Computed values

| Compound | Symmetry | System | Theory | Remark | Result |
|---|---|---|---|---|---|
| CaAl2S4 | R-3m | sheared by +3% between the [1-100] and [0001] axes | vdW-DF3-opt2 | - | lowest optical phonon frequency at Γ (imaginary shown as negative) 53.55 cm^-1 |
| Ga2In2N3As | Cm | - | DFT (r2SCAN) | - | lowest optical phonon frequency at Γ (imaginary shown as negative) 35.38 cm^-1 |
| YAgSSe | Cmm2 | - | PET-OMat-S (machine-learned potential) | - | lowest optical phonon frequency at Γ (imaginary shown as negative) 37.85 cm^-1 |
| TaMo5 | Cmmm | +2% (001) biaxial strain | EAM (force field) | - | lowest optical phonon frequency at Γ (imaginary shown as negative) 135.9 cm^-1 |
| Hg2Cd4SeTe5 | P3m1 | - | DFT (PBEsol) | - | lowest optical phonon frequency at Γ (imaginary shown as negative) 14.65 cm^-1; lattice thermal conductivity (κxx + κyy + κzz)/3 at 300 K 1.701 W/(m K); directionally averaged lattice thermal conductivity at 300 K without isotope scattering 1.715 W/(m K) |
| MgZr6Al | P4/mmm | - | PET-OMat-S (machine-learned potential) | - | lowest optical phonon frequency at Γ (imaginary shown as negative) 106.3 cm^-1 |
| HfTe2S | P21/m | - | HSE06+D3(BJ) | - | lowest optical phonon frequency at Γ (imaginary shown as negative) 62.24 cm^-1 |
| InGa2AlO6 | R-3 | - | r²SCAN+D3(BJ)-ATM | - | lowest optical phonon frequency at Γ (imaginary shown as negative) 116.8 cm^-1; mean electronic dielectric constant ε∞ 3.717; orientationally averaged refractive index in the long-wavelength limit 1.928; birefringence (ne − no) -0.153 |
| NbWSSe3 | P3m1 | under an applied pressure of 4 GPa | rVV10 | - | lowest optical phonon frequency at Γ (imaginary shown as negative) 29.33 cm^-1 |
| Sr2CN2F2 | P-3m1 | - | HISS | - | lowest optical phonon frequency at Γ (imaginary shown as negative) 74.23 cm^-1 |
| ScGaN2 | C2/m | - | DFT (PBEsol) | - | lowest optical phonon frequency at Γ (imaginary shown as negative) 116.1 cm^-1 |
| MgHgSn2As4 | I-4 | - | DFT (PBEsol) | - | lowest optical phonon frequency at Γ (imaginary shown as negative) 34.14 cm^-1; lattice thermal conductivity (κxx + κyy + κzz)/3 at 300 K 2.356 W/(m K); lattice thermal conductivity perpendicular to the c axis at 300 K 2.510 W/(m K); directionally averaged lattice thermal conductivity at 300 K without isotope scattering 2.372 W/(m K) |
| CaNi2Ga | R-3m | - | DFT (PBEsol) | - | lowest optical phonon frequency at Γ (imaginary shown as negative) 104.9 cm^-1; e-ph resistivity at 300 K (I ∥ ab) 8.483 uOhm cm; c-axis resistivity due to electron-phonon scattering at 300 K 44.85 uOhm cm; electron-phonon coupling constant λ 0.334; electron MFP at 300 K 8.461 nm |
| Li2SrSiS4 | I-42m | - | PET-MAD-S 1.6 (machine-learned potential) | - | lowest optical phonon frequency at Γ (imaginary shown as negative) 111.7 cm^-1 |
| HfZrNiS4 | Cm | -1% (001) biaxial strain | PET-OMat-S+D3(BJ) (machine-learned potential) | - | lowest optical phonon frequency at Γ (imaginary shown as negative) 96.62 cm^-1 |
| V2Sn | I4/mmm | under an applied pressure of 3 GPa | hybrid DFT (HSE06) | - | lowest optical phonon frequency at Γ (imaginary shown as negative) 187.8 cm^-1 |
| Ga4AlAs2P3 | Imm2 | - | DFT (PBEsol) | - | lowest optical phonon frequency at Γ (imaginary shown as negative) 66.36 cm^-1; lattice thermal conductivity (κxx + κyy + κzz)/3 at 300 K 30.78 W/(m K); directionally averaged lattice thermal conductivity at 300 K without isotope scattering 31.58 W/(m K) |
| CaGeF6 | Fm-3m | - | DFT (LDA) | - | lowest optical phonon frequency at Γ (imaginary shown as negative) -46.19 cm^-1 |
| PdPt7Ge2 | Cm | - | SevenNet-0 (machine-learned potential) | - | lowest optical phonon frequency at Γ (imaginary shown as negative) 26.22 cm^-1 |
| Ga3BNSb3 | Amm2 | - | DFT (PBEsol) | - | lowest optical phonon frequency at Γ (imaginary shown as negative) 49.26 cm^-1 |
| HfIr2Ga | I4/mmm | -0.8% (001) biaxial strain | DFT (r2SCAN) | - | lowest optical phonon frequency at Γ (imaginary shown as negative) 122.8 cm^-1 |
| Cs2RbGaF6 | R-3 | - | DFT (PBEsol) | - | lowest optical phonon frequency at Γ (imaginary shown as negative) 23.66 cm^-1; mean electronic dielectric constant ε∞ 2.338; orientationally averaged refractive index in the long-wavelength limit 1.529; birefringence (ne − no) 0.000 |
| VNiGa | I4mm | - | DFT (PBEsol) | - | lowest optical phonon frequency at Γ (imaginary shown as negative) 184.5 cm^-1; e-ph resistivity at 300 K (I ∥ ab) 24.32 uOhm cm; c-axis resistivity due to electron-phonon scattering at 300 K 17.72 uOhm cm; electron-phonon coupling constant λ 0.342; electron MFP at 300 K 7.723 nm |
| NaRa2O6Br | Fm-3m | - | DFT (r2SCAN) | - | lowest optical phonon frequency at Γ (imaginary shown as negative) 93.93 cm^-1 |
| full-Heusler ScCo2Sn | - | biaxially strained by +3% in the (001) plane, cell otherwise fixed | hybrid DFT (HSE06) | doubtful | lowest optical phonon frequency at Γ (imaginary shown as negative) 135.9 cm^-1 |
| CdHg5S2Se4 | P1 | - | optPBE-vdW | - | lowest optical phonon frequency at Γ (imaginary shown as negative) 16.23 cm^-1 |
| ZnSe | - | -3% uniaxial strain parallel to [001] | DFT (PBEsol) | - | lowest optical phonon frequency at Γ (imaginary shown as negative) 208.9 cm^-1 |
| IrPSe | Pmn21 | - | DFT (r2SCAN) | - | lowest optical phonon frequency at Γ (imaginary shown as negative) 121.5 cm^-1; lattice thermal conductivity (κxx + κyy + κzz)/3 at 300 K 48.27 W/(m K); directionally averaged lattice thermal conductivity at 300 K without isotope scattering 50.26 W/(m K) |
| CaBi2 | Cmcm | - | DFT (r2SCAN) | - | lowest optical phonon frequency at Γ (imaginary shown as negative) 23.03 cm^-1 |
| BeBiO3 | R3 | - | MACE-MPA-0+D3(BJ) (machine-learned potential) | - | lowest optical phonon frequency at Γ (imaginary shown as negative) 64.56 cm^-1 |
| BaPtInSn2 | Imm2 | -0.8% (001) biaxial strain | PET-OMAD-S (machine-learned potential) | - | lowest optical phonon frequency at Γ (imaginary shown as negative) 48.70 cm^-1 |
| Mo3Ru4Al | Cmmm | - | SevenNet-0 (machine-learned potential) | - | lowest optical phonon frequency at Γ (imaginary shown as negative) 64.37 cm^-1 |